Computed values

gaseous Sn(acac)2, name: bis(acetylacetonato)tin by binary-encounter-Bethe (BEB) theory on Hartree-Fock orbitals with an ωB97M-V threshold (remark: not checked against measurements) → electron-impact ionisation rate coefficient for Maxwellian electrons at kT = 2 eV 1e-15 m³/s
amorphous HfO2 with 6.7 F per nm², with adsorbed AsH3, adsorbed without dissociation, 0.84/nm² by RPBE-D3//r2SCAN+rVV10 (remark: not checked against measurements; one small patch, and a learned potential made the glass; the surface is metastable, as it has a lower form; a bond of the surface opens) → adsorbate binding energy E_b (more negative = stronger binding) -0.60 eV
the reaction BH3* → BH2* + H* on Mo(321) precovered with 3.0 (CH3)3CN per nm², 1.67 nm² cell by rev-vdW-DF2 (remark: this method missed its lab check on clean surfaces' barriers; the layer has a lower arrangement that the search missed; counts from the reactant's rearranged layer; the search may have missed a lower arrangement of the layer; any barrier to entering the layer is left out) → apparent activation energy relative to the gas-phase reactant -3.11 eV
Zn diffusion along the coincidence interface of Cu(111) with Ti(0001), matched at 4:3 surface cells, rotated by 30°, Ti strained by -0.6% and -0.6% by DFT (PBEsol) (remark: the same calculation in r2SCAN missed its lab check; an idealized interface) → energy barrier for migration along [-101] of the pair formed by Zn on a Cu site and a Cu vacancy 0.77 eV, energy barrier for migration along [1-21] of the pair formed by Zn on a Cu site and a Cu vacancy 0.77 eV
gas-phase addition reaction of MoOCl4 with HF giving Mo(OH)Cl4F by PW6B95-D3(BJ)//ωB97X-D3(BJ) (remark: not checked against measurements) → activation enthalpy ΔH‡ at 298 K for the singlet pathway from isolated reactants 100.9 kJ/mol
β-phase Si3N4 (0001) surface with areal densities of 6.0 NH2/nm² and 6.0 NH/nm², band of the N-H stretch of weakly hydrogen-bonded NH bonded to Hf and Si (one mode per cell) at the reacting site after the step N-Hf(NH2)(NMe2)2* + NH3 → N-Hf(NH2)2(NMe2)* + HNMe2 (earlier: Hf(NMe2)4 binds at N-H and loses NMe2 as HNMe2, then NH3 replaces the grafted group's NMe2 with NH2, releasing HNMe2), 1.5 nm² surface cell by DFT (PBEsol) (remark: such values missed their lab check in r2SCAN+rVV10; another conformer than in r2SCAN+rVV10; the product may have lower forms) → vibrational frequency in the harmonic approximation 3432 1/cm
a-Ga-Zn-O (cation ratio Ga:Zn = 5:1), Ga atom (with a share of the trapped electrons; neighbours O at 1.85, 1.90 and 1.92 Å; nearest metal Ga at 2.45 Å; 1.62 Å from the defect) at an O vacancy with one H 2.1 Å away (charge -1; as H on metal; the missing O was bonded to 3 Ga; the metals nearest to the vacant site are Ga at 1.5 Å, Ga at 1.6 Å, Ga at 2.1 Å, Ga at 3.2 Å and Zn at 3.3 Å) by r2SCAN ΔSCF (remark: not checked against measurements; a learned potential made the glass; metals trap two of the electrons; without the cell's charged background, about 0.2 eV higher per unit of positive charge) → ΔE_B(Ga 2p) with respect to the pristine-film Ga average -0.41 eV
a-In-Ga-O (cation ratio In:Ga = 1:5), O atom (bonded to 3 Ga; 3.07 Å from the defect) at an O vacancy holding one H (charge -1; as H on metal; the missing O was bonded to 3 Ga; nearest metals Ga at 1.6 Å, Ga at 1.8 Å, Ga at 2.5 Å, Ga at 3.4 Å and Ga at 3.6 Å) by LAK on r2SCAN geometries (remark: such values missed their lab check; a learned potential made the glass; metals trap two of the electrons, and in HSE06 such forms are almost never as stable as charge +1) → ¹⁷O C_Q 4.54 MHz